Computed values

Cu2Fe5Li5O12 (C2, No. 5) by r2SCAN+U => formation energy from the elements -1.72 eV per atom
AgBa2O3 (Immm, No. 71) by r2SCAN => formation energy from the elements -2.05 eV per atom
fluorite-type Cl2Sr by r2SCAN+rVV10 => formation energy from the elements -2.92 eV per atom [expt.: formation enthalpy = -828.4 kJ/mol (298 K)]
CrGa4 (Pnnm, No. 58) by r2SCAN => formation energy from the elements 0.01 eV per atom